Simulation summary

Calculations on the VRh3(100)/SrTiO3(100) contact with r²SCAN+rVV10 with HSE06 band edges (remark: this method failed a lab check: a barrier's change between two metals on one substrate) yield a barrier height ΦBn of 0.353 eV and a barrier height ΦBp of 2.98 eV.